Simulation summary

tetragonal ScNi4B4 [P42/nmc]
functional: DFT (r2SCAN)
lightness (L*): 81
redness (a*): -5
b* value: 11
CIE 1976 a,b chroma: 13

Sr2Pt4AgSn3 [P-4m2]
functional: DFT (r2SCAN)
lightness (L*): 78
redness (a*): 0.00
b* value: 6
CIE 1976 a,b chroma: 6

rhombohedral Hf2BTe [R-3m]
functional: DFT (r2SCAN)
lightness (L*): 67
redness (a*): 5
b* value: -3
CIE 1976 a,b chroma: 6

orthorhombic PdCu5Zn6 [Cmmm]
functional: DFT (r2SCAN)
lightness (L*): 91
redness (a*): 5
b* value: 34
CIE 1976 a,b chroma: 34

monoclinic PdAu8Zn2 [C2/m]
functional: DFT (r2SCAN)
lightness (L*): 84
redness (a*): 2
b* value: 11
CIE 1976 a,b chroma: 11

cubic LaMgAuGa [F-43m]
functional: DFT (r2SCAN)
lightness (L*): 83
redness (a*): 1
b* value: 10
CIE 1976 a,b chroma: 11

tetragonal La3Ga4Ge [I4/mcm]
functional: DFT (r2SCAN)
lightness (L*): 75
redness (a*): 1
b* value: -3
CIE 1976 a,b chroma: 3

ScCuAs2 [P4/nmm]
functional: DFT (r2SCAN)
lightness (L*): 76
redness (a*): 3
b* value: 0.00
CIE 1976 a,b chroma: 3

MgCu2-type PrNi2
functional: DFT (r2SCAN)
lightness (L*): 82
redness (a*): -1
b* value: -2
CIE 1976 a,b chroma: 2

hexagonal SrPdP [P-6m2]
functional: DFT (r2SCAN)
lightness (L*): 73
redness (a*): 0.00
b* value: 1
CIE 1976 a,b chroma: 1

rhombohedral Sr3Pd2Pt7 [R-3m]
functional: DFT (r2SCAN)
lightness (L*): 83
redness (a*): -2
b* value: 5
CIE 1976 a,b chroma: 6

monoclinic Sr2CeBiO6 [P21/c]
functional: DFT (r2SCAN)
lightness (L*): 45
redness (a*): 15
b* value: 6
CIE 1976 a,b chroma: 16